Calculated properties

| crystal | space group | system | method | remark | result |
|---|---|---|---|---|---|
| CaLa2TiO6 | P21/c | (010) surface, ending in O over O and LaO, from the bulk band edges | r2SCAN | - | ionization energy 6.03 eV |
| 10H-carborundum | #156 | Al-on-C substitution (Al$_{\mathrm{C}}$), 1b site at fractional coordinates 1/3, 2/3, 0.18, optimal growth conditions for forming this defect | r2SCAN with HSE06 band edges | - | charge-state +2 formation energy (E$_{F}$ at the VB maximum) 5.02 eV; charge-state +1 formation energy (E$_{F}$ at the VB maximum) 5.87 eV; charge-state -1 formation energy (E$_{F}$ at the VB maximum) 9.70 eV |
| La3Cu3Bi4 | I-43d | interstitial H | r2SCAN+rVV10 with HSE06 band edges | further charges may be stable | transition level (+1/-1) above E$_{v}$ 0.49 eV; transition level (+1/-1) below E$_{c}$ 0.05 eV |
| Zn(N$_{3}$)$_{2}$ (zinc diazide) | #14 | O-on-N substitution (O$_{\mathrm{N}}$), Wyckoff position 4e at (0.16, 0.54, 0.67), chemical potentials fixed by the host's decomposition products | r2SCAN+rVV10 with HSE06 band edges | - | charge-state +1 formation energy (E$_{F}$ at the VB maximum) 0.25 eV; charge-state 0 formation energy (E$_{F}$ at the VB maximum) 2.20 eV; charge-state -1 formation energy (E$_{F}$ at the VB maximum) 3.61 eV |
| zircon-type LuVO4 | I41/amd | F on O's site, in the growth that favours it most | r2SCAN with HSE06 band edges | further charges may be stable | charge-state +1 formation energy (E$_{F}$ at the VB maximum) -2.26 eV; charge-state 0 formation energy (E$_{F}$ at the VB maximum) 1.21 eV |
| CaLaFeSbO$_{6}$(1$\bar{1}$1) surface | #1 | O-terminated, with FeSb beneath, from the bulk band edges | r2SCAN+U | - | ionization energy 4.81 eV |
| Ba$_{3}$GaS$_{4}$Br(010) surface | #62 | Ba-terminated, with S beneath, from the bulk band edges | HSE06 | - | ionization energy 4.40 eV |
| SrPdBi | Pnma | dilute Cu solute | r2SCAN+rVV10 | it replaces Pd | enthalpy of solution at saturation 0.30 eV; solute misfit volume -1.4 Å³ per solute atom |
| κ-aluminum(III) oxide | - | N-on-O substitution (N$_{\mathrm{O}}$), Wyckoff site 4a, x = 0.02, y = 0.82, z = 0.13 | r2SCAN with HSE06 band edges | further charges may be stable | acceptor ionization energy (0/-1) 2.17 eV; acceptor level (0/-1) below E$_{c}$ 4.83 eV |
| LiScS$_{2}$(10$\bar{1}$1) surface | #166 | terminated by a half layer of Li, with S beneath | r2SCAN | - | average surface stress (f$_{xx}$ + f$_{yy}$)/2 (positive in tension) 0.2 N/m |
| MgZr$_{2}$Ag(100) surface | #99 | ZrAg-terminated, with MgZr beneath | r2SCAN | - | work function 3.51 eV |
| MgZn$_{7}$Se$_{8}$ | #216 | interstitial Se (Se$_{\mathrm{i}}$) | r2SCAN with HSE06 band edges | - | ZPL energy for electron capture by the +1 charge state 2.14 eV; Franck–Condon shift for electron capture at charge +1 0.24 eV; average phonon energy ⟨ħω⟩ for electron trapping at a defect of charge +1 28 meV; Huang–Rhys factor (lower bound) for electron capture in the +1 charge state 8.6; classical CC-diagram barrier to nonradiative electron trapping by a defect of charge +1 3.80 eV; PL peak position for radiative electron capture by the +1 charge state 1.90 eV |